Simulation summary

Task: estimate the r2SCAN result for TiV4W (F-43m, No. 216) (remark: doubtful).
Answer: electrical resistivity at 300 K 157.2 micro-ohm cm